At the SevenNet-l3i5 (machine-learned potential) level, cubic La$_3$SnO (#221) shows a K$_0$ of 61 GPa. At the GGA-PBEsol level, Y2Fe2CSi2 (C2/m) (at 1.5 GPa) shows a volume per atom of 14.8 Å3/atom. At the r²SCAN level, Ge3N4 (P31c) (-1.2% uniaxial strain along [11-20]) shows a strain energy of 1.444 meV atom⁻¹ and a uniaxial stress (tension positive) of -3.081 GPa. According to r2SCAN+D3(BJ), rhombohedral TiNBr (titanium nitride bromide) (#166) (remark: without LO-TO splitting) has a highest optical phonon frequency at Γ of 649 cm-1. At the r²SCAN level, BeZn4S4Te (R3m) (-3.6% uniaxial strain along [11-20]) shows a volume per atom of 19.9 Å3/atom. At the LDA level, Ra3SrSe4 (Cmmm) shows an E$_f$ of -1.95 eV atom⁻¹. According to r2SCAN+SOC, monoclinic Ga$_4$BNP$_4$ (#8) (remark: doubtful: it includes the strain energy of another functional's geometry) has an E$_f$ of -0.35 eV atom⁻¹. According to r2SCAN+rVV10, MnCo5Pd2 (I4/mmm) has a near-Fermi-level density of states (DOS, window half-width ≈ 0.2 eV) of 0.531 states/eV per atom, a spin polarization near the Fermi level of -50.16 % and a largest single-site spin moment (m$_{max}$) of 3.755 μB.